DFT results

compound & space group & case & functional & theoretical blueshift of the optical absorption onset from the electronic band gap, spin–orbit effects included [eV] & SOC-included refractive index at a wavelength of 589 nm & Δn (589 nm, with SOC) \\
\hline
Cd7Zn8SnTe12Se4 & P1, triclinic & gap: HSE06, wavelength: 589, thickness: 500 & an independent-particle absorption spectrum with spin-orbit coupling (r2SCAN, with HSE06's shift) & 0.69 & 3.23 & 0.245 \\